Simulation summary

Crystal & Symmetry & Theory & Result \\
\hline
Ca2AsI & R-3m & hybrid DFT (HSE06) & ΔHf -1.55 eV per atom \\
cesium lithium titanium oxide Cs2Li2TiO4 & P-1 & DFT (r2SCAN) & volumetric mass density 4.24 g cm⁻³; decomposition energy ΔEd (compound minus competing phases) -14 meV/atom; cohesive energy of the solid 4.71 eV per atom \\